First-principles data

We ran OFR2 on Sc4TeSe3 in Pmmm and found that its density of states within about 0.4 eV of the Fermi level is 0.669 states/eV per atom. We ran r2SCAN meta-GGA on Sb substituting for Nb in 1T-NbS2 in P-3m1 (1 in 9) and found that its density of states within about 0.4 eV of the Fermi level is 0.439 states/eV per atom. When a Na-on-Pt substitution (site 1 of 2) in D024 TiPt3 (x_Na = 2.78%) is calculated with r²SCAN+D3(BJ)-ATM (remark: doubtful: the average over energy may be far from the value at the Fermi level itself, and can even change the other way), the density of states within about 0.4 eV of the Fermi level is 0.497 states/eV per atom. We ran r2SCAN meta-GGA on an Au-on-Pd substitution in MgPd2Ag in P4/mmm (1 of 16 replaced) (remark: doubtful: the average over energy may be far from the value at the Fermi level itself, and can even change the other way) and found that its density of states within about 0.4 eV of the Fermi level is 0.286 states/eV per atom. When Sn2GeSi2 in Imm2 is calculated with SCAN, the density of states within about 0.4 eV of the Fermi level is 0.069 states/eV per atom. When C54 TiSi2 is calculated with r²SCAN+SOC, the density of states within about 0.4 eV of the Fermi level is 0.346 states/eV per atom. When a neutral Co-on-Zr antisite (13-fold site) in Zr4Co7Ge3Si3 in R3m (34-atom cell) is calculated with DFT (PBEsol), the density of states within about 0.4 eV of the Fermi level is 0.530 states/eV per atom, the spin polarisation near the Fermi level is -5.09 %, the net spin moment of the cell is 2.563 μB and the largest spin moment on one atom is 1.379 μB. We ran r²SCAN+rVV10 on the neutral Mo vacancy (site 1 of 2) in ZrWMo2S8 in P3m1 (calculated in a cell of 36 atoms) (remark: doubtful: the cells may differ in a second way, such as a distortion that only some of them made, so their differences needn't come from the stated change) and found that its density of states within about 0.4 eV of the Fermi level is 0.169 states/eV per atom. When TiWCu in P4/nmm is calculated with LDA (VWN), the density of states within about 0.4 eV of the Fermi level is 0.568 states/eV per atom. When a neutral Al-on-Ca antisite in Ca2PdAl3 in R-3m (24-atom cell) is calculated with DFT (PBEsol), the density of states within about 0.4 eV of the Fermi level is 0.484 states/eV per atom. We ran HSE06 hybrid DFT on ThFe2Ge2 in I4/mmm and found that its density of states within about 0.4 eV of the Fermi level is 0.424 states/eV per atom. We ran BEEF-vdW on D019 MoCo3 in P6_3/mmc and found that its density of states within about 0.4 eV of the Fermi level is 0.936 states/eV per atom, its spin polarisation near the Fermi level is -4.16 % and its largest spin moment on one atom is 0.422 μB.